Task: estimate the HSE06+D3(BJ) result for Ga8TaTe7 [C2/m] (near pair).
Answer: density of states within about 0.4 eV of the Fermi energy 0.166 states/eV per atom

Q: What does SCAN+rVV10 give for CaAu5Al [I-4m2]?
A: The density of states within about 0.4 eV of the Fermi energy is 0.320 states/eV per atom.